compound	system	method	remark	⁷³Ge hyperfine principal value A1 (ordered by increasing magnitude) [MHz]	⁷³Ge A-tensor principal component (second largest in magnitude) [MHz]	germanium-73 hyperfine interaction along the principal axis of strongest coupling [MHz]
alpha-quartz GeO2	complex of a substitutional Al impurity at the Ge site and a substitutional P impurity at the Ge site, charge +1, spin 1/2, about C1 symmetry, nucleus: Ge with 4 O at 1.72 to 1.83 Å, 1.83 Å from the atom with the most spin	DFT-HSE06	HSE06, which gave the structure, may spread the hole too far; the isotropic part lacks core polarization	12.6	13.0	13.9
Ge	interstitial Mn atom, at the measured lattice, charge +2, spin 5/2, about Td symmetry, nucleus: Ge with 4 Ge at 2.44 to 2.45 Å, 4.71 Å from the atom with the most spin, mean of 12 alike	DFT-HSE06	the isotropic part lacks core polarization	-0.56	-0.57	-0.78